First-principles data

Task: estimate the PBEsol+SOC result for MnAl2Ge (No. 63).
Answer: net moment 0.09 μB per atom

Q: What does DFT (r2SCAN) give for substitutional Au on the Ti site (AuTi) in antiferrodistortive strontium titanate (1 in 8)?
A: The lattice constant a is 5.545 Å, the lattice constant c is 7.855 Å, the mean distance from the doped site to its 6 nearest neighbours is 2.043 Å and the change in volume per atom is 1.347 %.

Q: What does DFT (r2SCAN) give for a neutral Al-on-Sc antisite (AlSc) (site 1 of 3) in Sc4In3AlN8 (No. 25) (32-atom cell)?
A: The mean outward shift of the defect site's first shell of neighbours is -0.072 Å and the largest shift of a host atom is 0.166 Å.

Task: estimate the DFT (PBEsol) result for a neutral vacancy on the C sublattice (VC) in Zr3TaC2N2 (No. 166) (32-atom cell).
Answer: density of states within about 0.4 eV of the Fermi level 0.301 states/eV per atom

Q: What does r2SCAN+SOC give for substitutional Y on the Sc site (YSc) (12-fold site) in Sc6ZnTe2 (No. 189) (1 in 18)?
A: The density of states within about 0.4 eV of the Fermi level is 1.038 states/eV per atom.

Task: estimate the hybrid DFT (HSE06) result for a (001)-oriented Sc2TaNbGe2 surface (No. 115) (22.1 Å film) (remark: doubtful: it includes the strain energy of another functional's geometry).
Answer: surface energy 1.10 J/m²

Task: estimate the SOGGA result for substitutional Te on the P site (TeP) (site 2 of 6) in WMo3P6As2 (No. 8) (1 in 18) (remark: doubtful: it includes the strain energy of another functional's geometry).
Answer: substitution energy 2.39 eV

Task: estimate the DFT-LDA result for a neutral La vacancy (next to 1 P and 5 Se) in La5PSe4 (I4/mmm) (30-atom cell).
Answer: density of states within about 0.4 eV of the Fermi level 0.402 states/eV per atom

Q: What does DFT (r2SCAN) give for substitutional Cd on the Ag site (CdAg) (site 2 of 2) in Mg4Ag3Ga (No. 123) (1 in 12) (remark: doubtful: the k-mesh, or the interpolation on it, may be too coarse)?
A: The lattice constant a is 3.230 Å and the lattice constant c is 14.09 Å.

Q: What does DFT (r2SCAN) give for Hg substituting for Al in Mg6ZnAl (P-6m2) (1 in 6)?
A: The lattice constant a is 6.145 Å, the lattice constant c is 4.921 Å, the mean distance from the doped site to its 12 nearest neighbours is 3.052 Å and the change in volume per atom is -0.048 %.

Q: What does HSE12 give for a (110)-oriented CsRbTe3 surface (No. 36) (13.7 Å film)?
A: The theoretical band gap is 1.83 eV.

Q: What does DFT-LDA give for a (110) film of YPd2Sn (about 7 Å thick)?
A: The work function is 3.87 eV.

Task: estimate the hybrid DFT (HSE06) result for substitutional Ag on the In site (AgIn) in YCo2In (No. 51) (1 in 8) (remark: doubtful).
Answer: net spin moment of the cell 29.2 μB

Q: What does DFT (r2SCAN) give for the (110) surface of Nb2Rh3Zn (P4/mmm) (6.1 Å film)?
A: The mean distance to the nearest neighbour is 2.612 Å, the distance between the film's outermost nuclei is 4.564 Å and the shortest distance between two atoms is 2.558 Å.

Task: estimate the HISS+SOC result for a (10-10)-oriented BaAg2Al surface (No. 166) (7.9 Å film) (remark: doubtful: it includes the strain energy of another functional's geometry).
Answer: surface energy 0.86 J/m²

Task: estimate the v2-sregTM result for Hf2RhZn (No. 123).
Answer: density of states within about 0.2 eV of the Fermi level 0.589 states/eV per atom and mean Fermi velocity 4.249 10⁵ m/s

Q: What does DFT (PBEsol) give for substitutional Ti on the Ga site (TiGa) in NiGa2O4 (nickel gallate) (No. 141) (1 in 8)?
A: The substitution energy is -3.04 eV.

Q: What does mBEEF give for Al3N2As (P3m1)?
A: The density of states within about 0.4 eV of the Fermi level is 0.085 states/eV per atom.

Task: estimate the MACE-MPA-0 (machine-learned potential) result for Ti8Al2CN3O2 (No. 8).
Answer: transverse speed of sound in a polycrystal 4.210 km/s and elastic Debye temperature 618.1 K

Q: What does DFT-LDA give for substitutional Fe on the Zr site (FeZr) in 1T-zirconium ditelluride (No. 164) (1 in 9)?
A: The density of states within about 0.4 eV of the Fermi level is 0.450 states/eV per atom, the spin polarisation near the Fermi level is -8.43 %, the net spin moment of the cell is 3.112 μB and the largest spin moment on one atom is 2.870 μB.

Task: estimate the r2SCAN+rVV10 result for a (100)-oriented Ti2Mo3 surface (No. 12) (12.7 Å film) (remark: doubtful: it includes the strain energy of another functional's geometry).
Answer: surface energy 2.70 J/m²

Q: What does r2SCAN+rVV10 give for Sc2ZrCo3 (No. 123)?
A: The volume is 15.7 Å³ per atom.

Q: What does hybrid DFT (HSE06) give for the (0001) surface of PtAu8Ag6 (R-3) (11.6 Å film)?
A: The theoretical band gap is 0.00 eV.

Task: estimate the hybrid DFT (HSE06) result for a neutral As-on-In antisite (site 2 of 3) in In3Ga3AlAs7 (P1) (28-atom cell).
Answer: theoretical widest gap near the Fermi level 0.387 eV and theoretical gap between filled and empty levels 0.387 eV